1. shandite-type Pb2Pd3Se2, structure optimized with r2SCAN: DFT (PBEsol) ballistic conductance per unit area across the (0001) plane 0.240 ×10¹⁵ S/m², ballistic conductance per unit area across the (10-10) plane 0.200 ×10¹⁵ S/m², ballistic conductance per unit area across the (11-20) plane 0.195 ×10¹⁵ S/m², ballistic conductance per unit area across the (10-11) plane 0.208 ×10¹⁵ S/m²
2. P2W in No. 36, relaxed using the r2SCAN functional, a the shortest axis and b the longest: LAK ballistic conductance per unit area across the (001) plane 0.207 ×10¹⁵ S/m², ballistic conductance per unit area across the (100) plane 0.189 ×10¹⁵ S/m², ballistic conductance per unit area across the (010) plane 0.107 ×10¹⁵ S/m², ballistic conductance per unit area across the (110) plane 0.185 ×10¹⁵ S/m², ballistic conductance per unit area across the (101) plane 0.189 ×10¹⁵ S/m², ballistic conductance per unit area across the (011) plane 0.201 ×10¹⁵ S/m²
3. Au3In in Pmmn, r2SCAN structure, axes a < c < b: DFT (r2SCAN) ballistic conductance per unit area across the (001) plane 0.723 ×10¹⁵ S/m², ballistic conductance per unit area across the (100) plane 0.833 ×10¹⁵ S/m², ballistic conductance per unit area across the (010) plane 0.808 ×10¹⁵ S/m², ballistic conductance per unit area across the (110) plane 0.843 ×10¹⁵ S/m², ballistic conductance per unit area across the (101) plane 0.807 ×10¹⁵ S/m², ballistic conductance per unit area across the (011) plane 0.771 ×10¹⁵ S/m²
4. L12 Al3Lu in Pm-3m, r2SCAN structure: DFT (r2SCAN) ballistic conductance per unit area across the (001) plane 0.574 ×10¹⁵ S/m², ballistic conductance per unit area across the (110) plane 0.569 ×10¹⁵ S/m², ballistic conductance per unit area across the (111) plane 0.544 ×10¹⁵ S/m²
5. KAu4In6 in P-6m2, r2SCAN structure: DFT (r2SCAN) ballistic conductance per unit area across the (0001) plane 0.493 ×10¹⁵ S/m², ballistic conductance per unit area across the (10-10) plane 0.365 ×10¹⁵ S/m², ballistic conductance per unit area across the (11-20) plane 0.369 ×10¹⁵ S/m², ballistic conductance per unit area across the (10-11) plane 0.473 ×10¹⁵ S/m²
6. AsPb2Pd3 in No. 36, structure relaxed with r2SCAN, axes chosen so that a > b > c: DFT (r2SCAN) ballistic conductance per unit area across the (111) plane 0.319 ×10¹⁵ S/m²
7. TiIrGe in Pnma, r2SCAN structure, axes b < a < c: DFT (PBEsol) ballistic conductance per unit area across the (001) plane 0.517 ×10¹⁵ S/m², ballistic conductance per unit area across the (100) plane 0.387 ×10¹⁵ S/m², ballistic conductance per unit area across the (010) plane 0.401 ×10¹⁵ S/m², ballistic conductance per unit area across the (110) plane 0.385 ×10¹⁵ S/m², ballistic conductance per unit area across the (101) plane 0.455 ×10¹⁵ S/m², ballistic conductance per unit area across the (011) plane 0.446 ×10¹⁵ S/m²
8. BaSn5 in No. 191, structure optimized with r2SCAN: LAK ballistic conductance per unit area across the (0001) plane 0.277 ×10¹⁵ S/m², ballistic conductance per unit area across the (10-10) plane 0.677 ×10¹⁵ S/m², ballistic conductance per unit area across the (11-20) plane 0.688 ×10¹⁵ S/m², ballistic conductance per unit area across the (10-11) plane 0.599 ×10¹⁵ S/m²